formula  space group  method  bulk modulus K [GPa]
ReSi15N32  R-3  r²SCAN  344